DFT results

Formula; System; Theory; Remark; Result
F-terminated amorphous SiO2 (4.1 F nm⁻²); "reaction SiMe3(NMe2) → SiMe3* + NMe2* (opening one of the surface's Si-O bonds; SiMe3(NMe2) = (dimethylamino)trimethylsilane), 1.45 nm² surface unit cell"; r²SCAN+rVV10; "an unconfirmed saddle; one patch of a glass that a learned potential made; the slab has a lower form"; "dTS(Si–O) of the bond formed in the reaction 1.81 Å; dTS(N–Si) of the bond formed in the reaction 1.80 Å; dTS(Si–N) of the bond cleaved in the reaction 2.29 Å; dTS(O–Si) of the bond cleaved in the reaction 1.99 Å; lower limit on the imaginary-mode wavenumber at the TS 42 1/cm"
Si(100)-(2×1), with one H on each dimer atom; etch step (*Si)2(*SiH)Si(CH3) + H2O(g) → (*Si)2Si(CH3)(OH) + *SiH2 (H2O breaking the Si-Si dimer bond), 1.18 nm² cell; r²SCAN+rVV10; -; "Si-O distance at the transition state (a bond that the reaction forms) 1.96 Å; Si-H distance at the transition state (a bond that the reaction forms) 2.12 Å; scissile O–H bond length in the transition structure 1.02 Å; TS bond distance of the Si–Si bond cleaved in the reaction 3.20 Å; lower bound for the imaginary wavenumber at the transition state 244 1/cm"